Q: What does r2SCAN+rVV10 give for a surface Mo atom (bonded to 10 Mo, and to Ti of the adsorbate; level with the adsorbate-free surface's top heavy atom; one of 2 alike) beside the adsorbed product of the step TiCl2* → TiCl* + Cl* (earlier: TiCl4 dissociates at its bond to Cl, then the fragment gives Cl to the face) on adsorbate-free Mo (110) facet (0.89 nm⁻² coverage) (remark: the product may have lower forms)?
A: The Mo-Mo bond length (min) is 2.66 Å, the longest Mo–Mo bond is 3.16 Å and the Mo–Ti bond length to the adsorbate is 2.54 Å.